DFT results

* the gas-phase ligand exchange AlH2F + BH3 → AlH3 + BH2F: collision-limit rate theory on PBE0-D3(BJ)//ωB97X-D3(BJ) (remark: not checked against measurements; no saddle was found, and the real rate may be far lower; the pair may be trapped as a complex) decadic logarithm of an upper limit on the reaction rate constant in cm³ per molecule per second at 100 °C in the high-pressure limit -13.9, decadic logarithm of an upper limit on the reaction rate constant in cm³ per molecule per second at 200 °C in the high-pressure limit -12.9, decadic logarithm of an upper limit on the reaction rate constant in cm³ per molecule per second at 300 °C in the high-pressure limit -12.2, decadic logarithm of an upper limit on the reaction rate constant in cm³ per molecule per second at 400 °C in the high-pressure limit -11.8